DFT results

With HSE06 hybrid DFT, we obtain for a Hf atom (bonded to 5 O at 1.94 to 2.12 Å; 3.2 Å from the defect's centre; 1.4 Å into the amorphous HfO2 from the interface) at an O vacancy with added 2 H (charge +4; 0.3 Å into the amorphous HfO2 from the interface) in a stack of amorphous HfO2 on an amorphous SiO2 substrate (remark: one small model of the interface; includes a wider rearrangement of the stack; an unsure alignment; the passivant doesn't stay bonded at the defect) a net charge on Hf from ground-state IAO population analysis of 1.58 e.